{"compound": "ScAl2GaO6", "space_group": "R3, rhombohedral", "method": "GGA-PBEsol", "bulk modulus [GPa]": 217}
{"compound": "KScRu2O6", "space_group": "P4/mmm", "method": "MACE-MPA-0 (machine-learned potential)", "Hill-averaged shear modulus G_H [GPa]": 20.82, "polycrystalline Young's modulus (Hill) [GPa]": 60.22, "elastic stiffness constant C11 [GPa]": 232.7, "elastic stiffness constant C12 [GPa]": 145.5, "elastic stiffness constant C13 [GPa]": 146.3, "elastic stiffness constant C33 [GPa]": 386.0}
{"compound": "Ag2CuSn", "space_group": "Pmm2", "system": "+1% biaxial strain in the (010) plane", "method": "GGA-PBE", "largest Ag–ligand distance in the first coordination shell [Å]": 3.047, "(010) out-of-plane strain [%]": -1.071}
{"compound": "ZnPdO2", "space_group": "Pmna, orthorhombic", "system": "-2% biaxial strain in the (010) plane", "method": "MACE-MPA-0 (machine-learned potential)", "mean atomic volume [Å³/atom]": 12.5}